compound  case  method  remark  ⟨ICOHP⟩ of F–W bonds, added F bound to 2 W [eV]  average covalent bond order ICOBI between F and W for newly added F bonded to 2 W
initially bare W(110), after adsorbing 10.6 F per nm²  0.85 nm² cell  r²SCAN+rVV10  from a provisional projection  -3.02  0.31